Calculated properties

Task: estimate the DFT-HSE06 result for VHoO3 [No. 14] (remark: 4f moments left out).
Answer: magnitude of the largest V magnetic moment within atomic spheres 1.49 Bohr magnetons
When VHoO3 (distorted perovskite, Pnma) is measured, the ordered moment is 1.12 μB (for V, 4.2 K, neutron diffraction).

Task: estimate the DFT-HSE06 result for HgRb6F12 [No. 148].
Answer: magnitude of the largest F magnetic moment within atomic spheres 0.49 Bohr magnetons and magnitude of the largest Hg magnetic moment within atomic spheres 0.34 Bohr magnetons

Task: estimate the DFT-HSE06 result for NaSr3PdO6 [R-3c].
Answer: magnitude of the largest Pd magnetic moment within atomic spheres 0.37 Bohr magnetons and magnitude of the largest O magnetic moment within atomic spheres 0.15 Bohr magnetons

Task: estimate the DFT-HSE06 result for Ba2LaZrO6 [C2/m].
Answer: magnitude of the largest O magnetic moment within atomic spheres 0.46 Bohr magnetons

Task: estimate the DFT-HSE06 result for CrH2Br6 [No. 15].
Answer: magnitude of the largest Cr magnetic moment within atomic spheres 2.87 Bohr magnetons and magnitude of the largest Br magnetic moment within atomic spheres 0.32 Bohr magnetons

Task: estimate the DFT-HSE06 result for Mn3NaO8 [No. 12].
Answer: magnitude of the largest Mn magnetic moment within atomic spheres 2.96 Bohr magnetons and magnitude of the largest O magnetic moment within atomic spheres 0.34 Bohr magnetons

Q: What does DFT-HSE06 give for ordered MnBr0.5Cl2.5 [No. 38]?
A: The magnitude of the largest Mn magnetic moment within atomic spheres is 4.02 Bohr magnetons and the magnitude of the largest Br magnetic moment within atomic spheres is 0.11 Bohr magnetons.

Q: What does DFT-HSE06 give for TiCr2BiO8 [No. 65]?
A: The magnitude of the largest Cr magnetic moment within atomic spheres is 2.34 Bohr magnetons and the magnitude of the largest O magnetic moment within atomic spheres is 0.35 Bohr magnetons.

Q: What does DFT-HSE06 give for Ti2RbCl8 [No. 2]?
A: The magnitude of the largest Ti magnetic moment within atomic spheres is 0.72 Bohr magnetons.

Task: estimate the DFT-HSE06 result for Fe3As2O16 [No. 2].
Answer: magnitude of the largest Fe magnetic moment within atomic spheres 3.91 Bohr magnetons and magnitude of the largest O magnetic moment within atomic spheres 0.51 Bohr magnetons

Q: What does DFT-HSE06 give for Y2CoFeO6 [C2/m]?
A: The magnitude of the largest Fe magnetic moment within atomic spheres is 3.97 Bohr magnetons and the magnitude of the largest Co magnetic moment within atomic spheres is 0.13 Bohr magnetons.

Q: What does DFT-HSE06 give for Rh2NiSr3O9 [No. 164]?
A: The magnitude of the largest Ni magnetic moment within atomic spheres is 1.74 Bohr magnetons, the magnitude of the largest Rh magnetic moment within atomic spheres is 1.14 Bohr magnetons and the magnitude of the largest O magnetic moment within atomic spheres is 0.21 Bohr magnetons.

Q: What does DFT-HSE06 give for Rh2LaO5 [No. 62]?
A: The magnitude of the largest Rh magnetic moment within atomic spheres is 0.44 Bohr magnetons and the magnitude of the largest O magnetic moment within atomic spheres is 0.21 Bohr magnetons.

Task: estimate the DFT-HSE06 result for Cr2GaBaO8 [No. 147].
Answer: magnitude of the largest Cr magnetic moment within atomic spheres 0.78 Bohr magnetons

Task: estimate the DFT-HSE06 result for Cu4KF8 [No. 12].
Answer: magnitude of the largest Cu magnetic moment within atomic spheres 0.67 Bohr magnetons

Q: What does DFT-HSE06 give for NpPtNi2O8 [No. 65]?
A: The magnitude of the largest Ni magnetic moment within atomic spheres is 1.62 Bohr magnetons, the magnitude of the largest Np magnetic moment within atomic spheres is 1.17 Bohr magnetons and the magnitude of the largest O magnetic moment within atomic spheres is 0.64 Bohr magnetons.